Simulation summary

Zr₈C₃N₂ (110) surface (C2/m, no. 12), 16.7 Å film / HISS / theoretical electronic band gap: 0.00 eV